DFT results

At the DD-RSH-CAM level, a substitutional Ir impurity at the Zn site (Ir(Zn)) in cubic zinc sulphide shows an upper limit of the stable charge-state range of 2 e.
At the HSE06-D3(BJ)//r2SCAN+rVV10 with a ωB97M-V cluster correction level, the etch step F(g) → F (on its neighbour Si), with the surface's C-Si parted (the first reaction of F• near the C-Si back bond of (*Si)3CF) on F-terminated 4H-SiC(000-1), one F per top C atom (0.98 nm² cell) (remark: r2SCAN+rVV10 missed its lab check on barriers; another bond may react more easily; on the hexagonally stacked one of this polytype's two terraces; semilocal DFT tends to lower or remove radicals' barriers) shows an activation energy Ea, referenced to the adsorbed state of 0.20 eV and an apparent activation barrier relative to the separated reactants of 0.18 eV.